Computed values

PET-OMAD-S (machine-learned potential) gives Sr3Tl2As4 (C2/m) (remark: without LO-TO splitting) a highest Γ-point phonon frequency of 180 cm-1.
DFT-HSE06 predicts that Ba2Ag2AsP (P-6m2) (remark: without LO-TO splitting) has a highest Γ-point phonon frequency of 196 cm-1.